DFT results

TASK run on Sr2Rh3PtGa4 (P-4m2) finished: density of electronic states g(E) within roughly 0.4 eV on either side of the Fermi level = 0.346 states/eV per atom
PET-OMat-S (machine-learned potential) run on MgLaZnIn2 (I-4m2) finished: Voigt–Reuss–Hill shear modulus = 26.32 GPa, VRH Young's modulus = 67.41 GPa, elastic stiffness coefficient c11 = 76.25 GPa, elastic stiffness coefficient c12 = 37.40 GPa, elastic stiffness coefficient c13 = 36.93 GPa, elastic stiffness coefficient c33 = 86.88 GPa
DFT (PBEsol) run on SrZnF5 (C2/c), La substituting for Sr, 1 in 4 (remark: doubtful: the average over energy may be far from the value at the Fermi level itself, and can even change the other way) finished: density of electronic states g(E) within roughly 0.4 eV on either side of the Fermi level = 0.617 states/eV per atom
PET-OMat-S (machine-learned potential) run on HfS₂Te₂V (P2/m, no. 10) (remark: doubtful: it includes the strain energy of another functional's geometry) finished: ΔEf = -0.82 eV per atom
vdW-DF2 run on Y₃NiIn₃Sn₂ intermetallic (P6̄2m, no. 189), (101̄0) surface, t_film = 19.5 Å finished: density of electronic states g(E) within roughly 0.2 eV on either side of the Fermi level = 0.524 states/eV per atom
PBEsol+DMFT run on chalcopyrite P₂SiZn (I4̄2d, no. 122), Ni_Zn, 1/8 substitution finished: largest local d moment surviving at long times in the paramagnet = 0.446 Bohr magnetons, largest unscreened (instantaneous) d-shell local moment = 1.014 Bohr magnetons
r²SCAN+D3(BJ) run on CdI2-type HfTe₂, Ca_Hf, 1/9 substitution finished: substitution energy = 0.14 eV
DFT (PBEsol) run on MnFe₃ intermetallic (P6₃/mmc, no. 194) (remark: doubtful) finished: min. optical phonon freq. at Γ (imag. as negative) = 165.1 cm⁻¹
SevenNet-0+D3(BJ) (machine-learned potential) run on As7P5Te12 (Cm) (remark: doubtful: it relaxed to a cell whose proportions differ from the given one's by over 8%) finished: maximum zone-centre vibrational frequency of the computational cell = 291.6 cm⁻¹
DFT (r2SCAN) run on nickel lead fluoride (NiPbF₆) (R3̄, no. 148), Sn_Pb, 1/4 substitution finished: cell spin magnetic moment = 8 Bohr magnetons, largest on-site spin moment = 1.753 Bohr magnetons
hybrid DFT (HSE06) run on PSU (P4/nmm, no. 129), Sb_S, 25% Sb doping finished: cell spin magnetic moment = 8.248 Bohr magnetons, largest on-site spin moment = 2.119 Bohr magnetons
DFT (LDA) run on lithium platinum oxide (Li₈PtO₆) (R3̄, no. 148) finished: calculated largest spacing between adjacent energy levels near the Fermi level = 2.222 eV, calculated electronic gap between occupied and empty levels = 2.222 eV
optB86b-vdW run on magnesium silicide (Mg₂Si) (Pnma, no. 62), (001) surface, t_film = 12.0 Å finished: density of electronic states g(E) within roughly 0.2 eV on either side of the Fermi level = 0.202 states/eV per atom
HSE06+D3(BJ) run on Hf₂S₄Se₂Sn (Cm, no. 8), V_Hf⁰ (site 1 of 2), 27-atom cell, chemical potentials of the pure elements (remark: doubtful: it includes the strain energy of another functional's geometry) finished: E_form = 8.72 eV
DFT (PBEsol) run on lead tin mercury telluride (Pb₃Sn₂HgTe₆) (Pm, no. 6), Sb_Te (next to 5 Pb and 1 Sn), 1/12 substitution finished: substitution energy = 0.93 eV
DFT (r2SCAN) run on CaMg₃Bi₃ intermetallic (R3̄, no. 148), V_Mg⁰, calculated in a cell of 28 atoms finished: density of electronic states g(E) within roughly 0.4 eV on either side of the Fermi level = 0.238 states/eV per atom
hybrid DFT (HSE06) run on ZrNb₄Mn₅ intermetallic (P4/mmm, no. 123) finished: calculated electronic band gap = 0.00 eV
PET-MAD-S 1.6 (machine-learned potential) run on CaMg₈Pd₄ intermetallic (C2/m, no. 12), Ag_Pd, 1/8 substitution finished: substitution energy = 1.01 eV
DFT (LDA) run on PtTe (P42/mmc), (101) surface, 13.6 Å film finished: workfunction = 5.11 eV
HSE12s run on NiCu₅Al₆ intermetallic (Cmmm, no. 65), (010) surface, t_film = 12.3 Å finished: density of electronic states g(E) within roughly 0.2 eV on either side of the Fermi level = 0.159 states/eV per atom
PET-MAD-S 1.6 (machine-learned potential) run on Ca6Au5Cu (Cmmm), neutral Cu interstitial, 36-atom cell, from the pure elements finished: E_form = 1.06 eV
DFT (PBEsol) run on RhAg₃Zn₄ intermetallic (P4/mmm, no. 123), (110) surface, t_film = 10.8 Å finished: E_surf = 1.29 J m-2
PET-OMAD-S (machine-learned potential) run on Ba₅Mg₄Ga intermetallic (P4/mmm, no. 123) finished: Voigt–Reuss–Hill shear modulus = 10.09 GPa, VRH Young's modulus = 25.54 GPa, elastic stiffness coefficient c11 = 25.05 GPa, elastic stiffness coefficient c12 = 13.70 GPa, elastic stiffness coefficient c13 = 15.59 GPa, elastic stiffness coefficient c33 = 24.04 GPa
HSE12s run on NbMo₂Al₈ intermetallic (C2/m, no. 12), (100) surface, t_film = 13.6 Å finished: density of electronic states g(E) within roughly 0.2 eV on either side of the Fermi level = 0.189 states/eV per atom